{"formula": "fluorinated rutile SnO2(110) (9.3 F/nm²)", "case": "reaction Sn(CO)* + 4 F* → Sn vacancy + SnF4(CO)(g) at a top Sn atom (originally bonded to 5 O and 1 F), in-plane supercell area: 1.29 nm2", "xc": "rev-vdW-DF2//r2SCAN+rVV10", "remark": "not checked against measurements; a state may be metastable; sensitive to the slab's thickness", "energy to desorb the etch product [eV]": 3.21}
{"formula": "ordered Hf0.5Zr0.5O2", "sg": "Pc, monoclinic", "case": "O vacancy next to a Zr vacancy, 1Hf+2Zr-coordinated O site (mean 2.11 Å), net spin polarization 1 μB in the -1 charge state and 0 μB in the -2 charge state", "xc": "DD-r2SCAN", "remark": "one charge is never the lowest (negative U); such values missed their lab check", "emission FWHM at 0 K for electron capture in charge state -1 [eV]": 0.59}
{"formula": "AlCpCl adsorbed on Al/Ru-terminated RuAl(110)", "xc": "rev-vdW-DF2", "remark": "this method missed its lab check; an adsorbate's ring lies on the surface, and has nearly left its metal; some starts fell apart, so it may be short-lived", "formation energy relative to Al(s), CH4(g), HCl(g) and H2(g) [eV]": 1.91}
{"formula": "CH3CH(CH3)OH* decomposition to CH3C(CH3)OH* + H* over Mo(110) in the presence of coadsorbed ethylcyclopentadienyl (EtCp) at 2.3 nm⁻²", "case": "periodic surface cell of 1.75 square nanometres", "xc": "r2SCAN+rVV10//rev-vdW-DF2", "remark": "the same calculation in rev-vdW-DF2 missed its lab check on clean surfaces' barriers; the clean surface's cell may differ in width", "transition-state destabilisation relative to the clean surface, both energies referenced to the gas (positive = less stable) [eV]": 0.85}
{"formula": "O on N's site beside O on N's site in free-standing monolayer h-BN", "xc": "HSE06", "remark": "depends on the cell's size; not checked against measurements", "E_bind (neutral defects, positive if bound) [eV]": 2.20}
{"formula": "copper diffusion along the CSL heterointerface of Rh(111) and β-phase Si3N4(0001)", "case": "25:3 surface unit cells, twist angle 30°, in-plane strain in Si3N4 of 2% and 2%", "xc": "RPBE", "remark": "the same calculation in r2SCAN missed its lab check; an idealized interface", "segregation energy relative to the most stable site in bulk Rh (negative = favourable) [eV]": -0.51}
{"formula": "ceria (CeO2)", "case": "substitutional Re impurity at the Ce site", "xc": "G0W0 from r2SCAN + r2SCAN relaxation energies", "remark": "spin-orbit coupling matters here, and is left out; less sure for a partly filled d or f shell; r2SCAN misplaces the host's 4f levels; the host's gap may be too narrow; not converged with the cell's size; not checked against measurements", "(+3/+2) level relative to the valence band maximum [eV]": 2.26}
{"formula": "clean Ta(110) single-crystal surface", "case": "ordered monolayer of the sulfonic acid C6H6O3S (R-SO3H → RSO3* + ½ H2, R = phenyl), molecular coverage 3.72 nm⁻², 2 per periodic cell", "xc": "r2SCAN+rVV10 on rev-vdW-DF2 geometries", "remark": "not checked against measurements", "WF of the uncoated surface [eV]": 5.02}
{"formula": "isolated Zr(ads) at step B (triangular microfacet) of Ru(0001)", "xc": "transition-state theory on RPBE with PBEsol's prefactor", "remark": "the same calculation in r2SCAN+rVV10 missed its lab check on barriers; the prefactor is assumed, and may be tenfold off", "single-path rate of adatom descent at the step via atomic exchange at 25 °C [s⁻¹]": 43, "single-path rate of adatom descent at the step via atomic exchange at 100 °C [s⁻¹]": 6400, "single-path rate of adatom descent at the step via atomic exchange at 250 °C [s⁻¹]": 1.9e+06, "single-path rate of adatom descent at the step via atomic exchange at 400 °C [s⁻¹]": 4.6e+07}
{"formula": "(100) germanium with a 2×1 dimer reconstruction and every dimer atom singly H-terminated", "case": "etch step (*Ge)GeCl3 → *GeCl + GeCl2(g) (GeCl2 leaving; once the site has reacted with 2 HCl), lateral cell size: 1.28 nm²", "xc": "RPBE//r2SCAN+rVV10", "remark": "r2SCAN+rVV10 missed its lab check on barriers; may include the relief of strain in an etched pit", "reverse barrier from the adsorbed products [eV]": 0.64}
{"formula": "ferroelectric o-phase (Pca21) ZrO2 (111) layer between two grounded Ru (0001) contacts", "case": "6 cation planes thick, hcp Ru strained to fit the film, abrupt single-domain model, polarization counted from cubic fluorite, with 1/2 O added and 1/2 H added for each outermost cation at its top interface, polarized away from the top interface", "xc": "RPBE on r2SCAN+rVV10 geometries", "remark": "not checked against measurements", "through-thickness electric field in the film (positive along P, negative against it) [MV/cm]": -0.3}
{"formula": "gas-phase dissociative ionization e⁻ + ScCl2(OSiMe3) → ScCl(OSiMe3) + Cl⁺ + 2 e⁻", "xc": "r2SCAN-D4//ωB97X-D3(BJ)", "remark": "not checked against measurements", "thermodynamic threshold energy at 0 K [eV]": 18.33}